Calculated properties

LAK on r2SCAN geometries run on amorphous InGaZnO4 quenched at 270 K/ps, O atom (bonded to 3 In; 2.24 Å from the defect) at an O vacancy with one H 4.0 Å away (charge -1; as H on metal; the missing O was bonded to 2 In and 1 Ga; the metals nearest to the vacant site are Zn at 1.7 Å, In at 2.0 Å, In at 2.5 Å, Zn at 3.0 Å and Ga at 3.5 Å) (remark: such values missed their lab check; a learned potential made the glass; it may ionize in a larger cell; metals trap two of the electrons, and in HSE06 such forms are almost never as stable as charge +1) finished: ¹⁷O quadrupolar coupling constant C_Q = 5.22 MHz
DFT (r2SCAN) run on amorphous multicomponent oxide with In, Ga and Zn cations in a mole ratio of 3:2:1, O atom (bonded to 2 In and 1 Ga; to 2 In and 2 Ga without the defect; 3.36 Å from the defect) at an O vacancy holding two H (charge +2; as one H on metal and a hydroxyl; the missing O was bonded to 1 In, 1 Ga and 1 Zn; nearest metals Zn at 1.9 Å, Ga at 1.9 Å, In at 2.3 Å, Ga at 3.3 Å and In at 3.7 Å) (remark: such values missed their lab check; a learned potential made the glass) finished: ¹⁷O quadrupolar coupling constant C_Q = 4.57 MHz, EFG asymmetry parameter η = 0.55
DFT (r2SCAN) run on amorphous gallium zinc oxide with an atomic Ga:Zn ratio of 5:1, O atom (bonded to 2 Ga and 1 Zn; 2.58 Å from the defect) at interstitial H (charge +1; as a hydroxyl; nearest metals Ga at 2.3 Å, Ga at 2.4 Å, Ga at 2.7 Å, Ga at 2.9 Å and Ga at 3.0 Å) (remark: such values missed their lab check; a learned potential made the glass; the sign means little, as η is near 1) finished: ¹⁷O quadrupolar coupling constant C_Q = 5.32 MHz, EFG asymmetry parameter η = 0.93
DFT (r2SCAN) run on amorphous gallium zinc oxide with an atomic Ga:Zn ratio of 1:5, O atom (bonded to 4 Zn; 3.65 Å from the defect) at interstitial H (charge +1; as a hydroxyl; nearest metals Ga at 2.4 Å, Zn at 2.4 Å, Zn at 2.5 Å, Ga at 2.6 Å and Zn at 2.7 Å) (remark: such values missed their lab check; a learned potential made the glass) finished: ¹⁷O quadrupolar coupling constant C_Q = -1.39 MHz, EFG asymmetry parameter η = 0.53
r2SCAN with semicore states run on amorphous In-Ga oxide (In:Ga = 1:2), O atom (bonded to 3 Ga at 1.84 to 2.04 Å), defect-free, quenched sample 8 (remark: such values missed their lab check; a learned potential made the glass) finished: ¹⁷O quadrupolar coupling constant C_Q = 4.14 MHz
LAK on r2SCAN geometries run on amorphous In-Ga-Zn oxide (In:Ga:Zn = 1:4:1), O atom (bonded to 3 Ga; 1.77 Å from the defect) at an O vacancy (charge +2; the missing O was bonded to 3 Ga; nearest metals Ga at 2.4 Å, Ga at 2.8 Å, Ga at 2.9 Å, Ga at 3.2 Å and Ga at 3.3 Å) (remark: such values missed their lab check; a learned potential made the glass; includes a lasting rearrangement of the glass) finished: ¹⁷O quadrupolar coupling constant C_Q = 3.75 MHz
HSE06 on r2SCAN geometries run on amorphous In-Ga-Zn oxide (In:Ga:Zn = 1:2:1), O atom (bonded to 1 In, 1 Ga and 1 Zn; 3.12 Å from the defect) at an O vacancy (charge 0; the missing O was bonded to 1 In and 2 Ga; nearest metals Ga at 1.5 Å, Ga at 1.6 Å, In at 2.3 Å, Zn at 2.9 Å and Zn at 2.9 Å) (remark: such values missed their lab check; a learned potential made the glass; the sign means little, as η is near 1) finished: ¹⁷O quadrupolar coupling constant C_Q = 3.84 MHz
LAK on r2SCAN geometries run on amorphous indium zinc oxide with an atomic In:Zn ratio of 1:2, O atom (bonded to 2 In and 1 Zn; 3.19 Å from the defect) at an O vacancy with one H 2.5 Å away (charge -1; as H on metal; the missing O was bonded to 1 In and 3 Zn; the metals nearest to the vacant site are In at 1.6 Å, Zn at 1.8 Å, Zn at 1.8 Å, Zn at 2.1 Å and In at 3.4 Å) (remark: such values missed their lab check; a learned potential made the glass; it may ionize in a larger cell; metals trap two of the electrons, and in HSE06 such forms are almost never as stable as charge +1) finished: ¹⁷O quadrupolar coupling constant C_Q = 2.34 MHz